Simulation summary

| Compound | System | Theory | Remark | Calculated HOMO–LUMO gap of the doped supercell over the sampled k-points [eV] |
|---|---|---|---|---|
| 3C-SiC (F-43m) with S on 6.25% of the Si sites (3.0×10²¹ cm⁻³) | periodic array of neutral dopants, at the undoped r2SCAN lattice, site symmetry 3m, no spin-orbit coupling | DFT (r2SCAN) | not checked against measurements; another form is close in energy, and other methods may prefer it | 0.404 |